First-principles data

r2SCAN meta-GGA gives Ta3YC4 [Cmmm, No. 65] an electrons per atom (filled shells, Y 4d) of 2.2, an electrons per atom (filled shells, Ta 5d) of 3.6, an electrons per atom (filled shells, C 2p) of 3.3 and a band centre from the Fermi level (filled shells, C 2p) of -3.96 eV. r2SCAN meta-GGA predicts that Na8P8O24·6H2O [P-1, No. 2] has an electrons per atom (filled shells, H 1s) of 0.4, a band centre from the valence band top (filled shells, H 1s) of -6.24 eV, an electrons per atom (filled shells, P 3p) of 1.2, a band centre from the valence band top (filled shells, P 3p) of -5.28 eV, an electrons per atom (filled shells, O 2p) of 5.0 and a band centre from the valence band top (filled shells, O 2p) of -2.69 eV.